Calculated properties

crystal; symmetry; theory; net magnetization [μB/atom]
ordered Ta0.5Nb1.5S3; P6_322; r²SCAN; 0.00